PtTe2 (platinum ditelluride), 2D form
functional: r²SCAN
E_vac − E_CBM: 4.07 eV

tetragonal Zn2CdSSe2 (space group I-4m2, No. 119), (100) surface plane, 10.0-Å-thick slab
functional: r²SCAN
E_vac − E_CBM: 3.89 eV